Calculated properties

* monoclinic zirconium oxide in P2₁/c, Hg at the Zr position, charge -1, spin 1/2, about C1 symmetry, nucleus: Zr with 7 O at 2.06 to 2.29 Å, 2.11 Å from the atom with the most spin: DD-PBE0 on HSE06 geometries (remark: this charge is never the stable one) ⁹¹Zr nuclear quadrupole coupling constant (NQCC) -24.3 MHz, spin density integrated over the atom's Voronoi cell -0.004 electrons